DFT results

Q: What does AM05 give for ScInSi2O7 in C2/m, No. 12?
A: The harmonic average of the effective mass of holes over crystal directions is 2.761 m_e.

Task: estimate the PBEsol result for InGaZnO4 in R3m, No. 160 ((0001) biaxial strain, ε = +2%).
Answer: length of lattice vector a 3.384 angstrom, c-axis length 25.29 angstrom, ρ 6.234 g/cm3, ⟨dNN⟩ 1.990 angstrom, minimum first-shell coordination distance d_min of O 1.932 angstrom and maximum first-shell O–neighbour separation r_max 2.216 angstrom
When InGaZnO4 (R-3m) is measured, the density is 6.1 g/cm³ (single crystal, epitaxial film, X-ray reflectivity).

Task: estimate the PBEsol result for ordered InP0.75As0.25 in P3m1, No. 156.
Answer: lowest ω_opt(Γ) (< 0 if imaginary) 39.51 1/cm

Q: What does AM05 give for TaSbO5 in P2/m, No. 10?
A: The cell volume per atom is 14.1 Å³ per atom.